Formula  Symmetry  System  Functional  Remark  Result
ZrTaNbMoS8  Pmm2  -  r2SCAN+D3(BJ)  -  DOS spin polarization near E_F 20.77 %; shear modulus (VRH average) 27.53 GPa; isotropic Young's modulus in the Voigt–Reuss–Hill (VRH) scheme 70.09 GPa; largest on-site spin moment 0.438 μB; ΔE_mix vs. Pmm2 ZrTa2MoS8 and Pmm2 ZrNb2MoS8 2.133 meV atom⁻¹; Poisson's ratio (Hill) 0.273
spinel Mg2VO4  -  Cr(Mg) center, 1/16 substitution  r2SCAN+rVV10  -  DOS spin polarization near E_F 100 %; total spin moment m_s of the cell 12 μB; largest on-site spin moment 2.663 μB
(001)-oriented MnAu2Ag6 surface  C2/m  film 18.1 angstroms in thickness  EV93  -  DOS spin polarization near E_F -24.80 %; largest on-site spin moment 4.061 μB
Cu4O3  I41/amd  Mo substituting for Cu (2-fold site), 1 in 16  DFT-r2SCAN  doubtful: the cells may be in different spin or electronic states, so their differences needn't come from the stated change  DOS spin polarization near E_F -20.02 %; total spin moment m_s of the cell 8.922 μB
(010)-oriented CoCu7 surface  P21/m  film 3.7 angstroms in thickness  HSEsol  doubtful  DOS spin polarization near E_F 13.56 %
NaCrF6  Fm-3m  Ca(Na) center, 1/4 substitution  DFT-r2SCAN  -  DOS spin polarization near E_F 100 %; total spin moment m_s of the cell 5 μB; largest on-site spin moment 1.232 μB
Ta3NbV2C6  P3m1  Mn(V) center (site 2 of 2), 1/8 substitution  DFT-r2SCAN  doubtful  DOS spin polarization near E_F 8.07 %; total spin moment m_s of the cell 5.596 μB; largest on-site spin moment 2.882 μB
Ag2MnAlS4  I-4  Va(Ag)^{0} center (site 2 of 2), periodic cell with 32 atoms  DFT (LDA)  -  DOS spin polarization near E_F 92.90 %; total spin moment m_s of the cell 15 μB; largest on-site spin moment 4.051 μB
InCrFBr2  P4/mmm  In(Cr)^{0} center, periodic cell with 30 atoms  DFT-r2SCAN  doubtful: the average over energy may be far from the value at the Fermi level itself, and can even change the other way  DOS spin polarization near E_F 73.64 %
Ru2RhCo3Al6  P1  Ga substituting for Co (site 1 of 3), 1 in 9  r2SCAN+rVV10  doubtful  DOS spin polarization near E_F 5.57 %; total spin moment m_s of the cell 1.494 μB; largest on-site spin moment 0.901 μB
FeZrF6  Fm-3m  Va(Zr)^{0} center, periodic cell with 32 atoms  DFT-r2SCAN  -  DOS spin polarization near E_F -6.32 %; largest on-site spin moment 4.088 μB
Hf2Au3Cu  -  (110) slab, roughly 7 Å in thickness, outermost Au sites occupied by Hg  DFT-r2SCAN  doubtful: the run may have ended in a false, metastable or unconverged electronic or spin state  DOS spin polarization near E_F 26.50 %; largest on-site spin moment 0.439 μB
L12 TiPt3  Pm-3m  Co substituting for Ti, 1 in 8  LDA (VWN)  -  DOS spin polarization near E_F -26.59 %; total spin moment m_s of the cell 2.924 μB; largest on-site spin moment 2.071 μB
(110)-oriented Sc5MnCu4 surface  P4/mmm  film 6.7 angstroms in thickness  DFT-PBEsol  doubtful  DOS spin polarization near E_F -12.97 %
VHf2S6  P-31m  -  r2SCAN+rVV10  -  DOS spin polarization near E_F 82.34 %; largest on-site spin moment 1.197 μB
(110)-oriented MgMnAu2 surface  P4/mmm  film 6.8 angstroms in thickness  mBEEF  doubtful  DOS spin polarization near E_F -28.85 %
Nb6FeSn  Pm-3  Pb(Sn) center, 1/4 substitution  r2SCAN+rVV10  -  DOS spin polarization near E_F 19.95 %; total spin moment m_s of the cell 5.673 μB; largest on-site spin moment 2.663 μB
Gd3CI3  P21/m  Zr(Gd) center (3-fold site), 1/12 substitution  DFT-PBEsol  -  DOS spin polarization near E_F -72.29 %; total spin moment m_s of the cell 77.34 μB; largest on-site spin moment 6.945 μB
(100)-oriented CoPd5 surface  Cmmm  film 7.6 angstroms in thickness  DFT-PBEsol  doubtful  DOS spin polarization near E_F -50.92 %
(111)-oriented EuPd3 surface  Pm-3m  film 7.1 angstroms in thickness  DFT-HSE06  -  DOS spin polarization near E_F -8.03 %; largest on-site spin moment 6.942 μB
manganese tetraboride  -  (010) slab, roughly 11 Å in thickness, outermost B sites occupied by Ga  DFT-PBEsol  -  DOS spin polarization near E_F 32.86 %; largest on-site spin moment 0.287 μB
Ni5Cu7  P3m1  -  DFT-PBEsol  doubtful  DOS spin polarization near E_F -35.62 %
(111)-oriented AuCu3-type TbTl3 surface  -  film 5.4 angstroms in thickness  DFT (LDA)  not the ground state  DOS spin polarization near E_F -82.36 %; largest on-site spin moment 5.657 μB
γ′-trinickel aluminide  Pm-3m  Sb(Al) center, 1/8 substitution  optB88-vdW  doubtful: the average over energy may be far from the value at the Fermi level itself, and can even change the other way  DOS spin polarization near E_F -18.01 %